Calculated properties

| Crystal | Space group | System | experimental value | Functional | Remark | Result |
|---|---|---|---|---|---|---|
| FePS₃ | - | nanosheet | - | RPBE | - | maximum spin magnetic moment on a single atom 2.900 μB |
| InGaNAs | P3m1, No. 156 | (112̄0) facet, 3.8 Å film | - | MACE-MPA-0 (machine-learned potential) | - | surface energy σ 0.41 J m⁻² |
| MnSnCl₆ | R3, No. 146 | nanosheet, 2 layers | - | rev-vdW-DF2 | doubtful: the reference from which the result counts may be unsound | EA 5.44 eV |
| Sn₄Ge₇Si | P3m1, No. 156 | neutral germanium antisite on the tin site (site 1 of 4), 36-atom cell | - | PBEsol | - | calculated electronic gap between occupied and empty levels 0.000 eV |
| PbSnTe₂ | R3̄m, No. 166 | (112̄0) facet, 6.7 Å film | - | SevenNet-0 (machine-learned potential) | - | surface energy σ 0.30 J m⁻² |
| ZnSiCl₆ | R3̄, No. 148 | (101̄0) facet, 5.3 Å film | - | HSE06@PBE | doubtful: the cells may differ in a second way, such as a distortion that only some of them made, so their differences needn't come from the stated change | calculated min. direct gap 4.168 eV |
| Hf₃ZrN₄ | Cm, No. 8 | - | - | PBE | - | lattice parameter a 6.335 Å; b-axis length 10.93 Å; lattice parameter c 3.167 Å |
| Ti | Fm-3m | (110) surface, 10.0 Å film | Ti (phase not stated): mean surface energy 1.7 J/m² (high temperature, printed temperature unit doubtful) | rev-vdW-DF2 | doubtful: it includes the strain energy of another functional's geometry | surface energy σ 2.08 J m⁻² |